{"formula": "WRu2Ni", "sg": "P4/mmm", "xc": "DFT-r2SCAN", "formation energy [eV/atom]": 0.0}
{"formula": "CsLuO2", "sg": "R-3m", "xc": "DFT-r2SCAN", "formation energy [eV/atom]": -2.9}
{"formula": "TaNb2Ti2N5", "sg": "P3m1", "xc": "optB88-vdW", "formation energy [eV/atom]": -1.5}
{"formula": "CaZnSn", "sg": "P4/nmm", "xc": "PET-OMAD-S (machine-learned potential)", "formation energy [eV/atom]": -0.5}
{"formula": "AuBO2", "sg": "C2/c", "xc": "DFT (LDA)", "remark": "doubtful: it includes the strain energy of another functional's geometry", "formation energy [eV/atom]": -1.5}
{"formula": "Pt10InSn", "sg": "C2/m", "xc": "DFT-HSE06", "formation energy [eV/atom]": -0.3}
{"formula": "SnPb5S2Se4", "sg": "C2/m", "xc": "optB86b-vdW", "remark": "doubtful: it includes the strain energy of another functional's geometry", "formation energy [eV/atom]": -0.6}
{"formula": "Mg4N2Se", "sg": "Cmcm", "xc": "DFT-PBEsol", "formation energy [eV/atom]": -0.8}
{"formula": "TaNb2S6", "sg": "Cm", "xc": "optPBE-vdW", "formation energy [eV/atom]": -1.2}
{"formula": "Au8SF6", "sg": "R-3", "xc": "PET-MAD-S 1.6 (machine-learned potential)", "formation energy [eV/atom]": -0.5}
{"formula": "Cs3ClBr2", "sg": "P-3m1", "xc": "TM", "formation energy [eV/atom]": -2.0}
{"formula": "Ba2SrGa2AsP3", "sg": "Cm", "xc": "DFT-r2SCAN", "formation energy [eV/atom]": -1.0}
{"formula": "InHgBi2P2", "sg": "Pm", "xc": "DFT-r2SCAN", "formation energy [eV/atom]": 0.1}
{"formula": "ordered PbS0.8Te0.2", "sg": "R-3m", "xc": "WC", "remark": "doubtful: it includes the strain energy of another functional's geometry", "formation energy [eV/atom]": -0.6}
{"formula": "Hf2N2AtBr", "sg": "C2/c", "xc": "PET-MAD-S 1.6+D3(BJ) (machine-learned potential)", "formation energy [eV/atom]": -1.8}
{"formula": "LuNbO4", "sg": "P4/nbm", "xc": "MACE-MPA-0+D3(BJ) (machine-learned potential)", "formation energy [eV/atom]": -3.3}